Computed values

Q: What does DFT-PBEsol give for HfPtPdCu [I4̄m2] (+2.4% isotropic strain within the (001) plane)?
A: The volume is 15.4 Å³ per atom.

Task: estimate the MACE-MPA-0 (machine-learned potential) result for Ba₃CoO₆ [C2/m] (remark: without LO-TO splitting).
Answer: highest zone-center phonon frequency 516 cm⁻¹

Q: What does DFT (r2SCAN) give for BaAlGaSe4 [Ama2] (-3% uniaxial strain along [001])?
A: The calculated smallest direct gap is 2.957 eV.

Task: estimate the PET-OMAD-S (machine-learned potential) result for Zr2RuPd [Fm-3m].
Answer: bulk modulus 162 GPa

Task: estimate the DFT (r2SCAN) result for SrBi₂S₆ [P3̄1m] (under uniaxial strain of +2% in the [11̄00] direction, other dimensions fixed) (remark: without LO-TO splitting).
Answer: highest zone-center phonon frequency 293 cm⁻¹

Task: estimate the hybrid DFT (HSE06) result for KPbSb [P6₃mc].
Answer: calculated band gap 0.64 eV

Q: What does DFT-PBEsol give for NbOClBr₂ [C2] (under uniaxial strain of -2.4% in the [100] direction, other dimensions fixed)?
A: The calculated band gap is 1.91 eV.

Q: What does DFT-PBEsol give for SrRu₂P₂ [I4/mmm]?
A: The volume is 17.7 Å³ per atom.

Task: estimate the rVV10 result for GeSb2Se4 [R-3m] (-0.75% uniaxial strain along [0001]).
Answer: energy relative to the unstrained cell 0.192 meV/atom and uniaxial stress, positive in tension -0.311 GPa

Q: What does DFT-PBEsol give for Rb₃K₃OSe₂ [Fmm2] (lattice fixed to that of Rb₃K₃OTe₂) (remark: doubtful)?
A: The mean electronic relative permittivity is 4.258 and the long-wavelength refractive index (mean over directions) is 2.063.

Q: What does DFT (LDA) give for La₂AsTe [R3̄m] (+1% isotropic strain within the (112̄0) plane) (remark: without LO-TO splitting)?
A: The highest zone-center phonon frequency is 181 cm⁻¹.

Task: estimate the DFT-PBEsol result for Cd₂ScGe [P4/mmm] (lattice fixed to that of Mg₂ScGe).
Answer: mean distance to the nearest neighbour 2.927 Å and mean distance from the Cd site to its 12 nearest neighbours 3.000 Å

Task: estimate the DFT (r2SCAN) result for CoCuPd8 [Cmmm] (at 6 GPa).
Answer: net magnetic moment 0.46 μB per atom

Task: estimate the rMS-RPBEl result for InGa₅Sb₆ [R3] (+2% isotropic strain within the (0001) plane).
Answer: energy relative to the unstrained cell 8.639 meV/atom and mean in-plane stress, positive in tension 2.001 GPa

Q: What does DFT-PBEsol give for CaB₂Se₄ [Cccm] (lattice fixed to that of CaB₂S₄) (remark: doubtful)?
A: The mean electronic relative permittivity is 7.783 and the long-wavelength refractive index (mean over directions) is 2.790.

Task: estimate the HISS result for Zr2VC3 [P4/mmm] (on the lattice of Ta2VC3).
Answer: density of states within about 0.4 eV of the Fermi level 0.234 states/eV per atom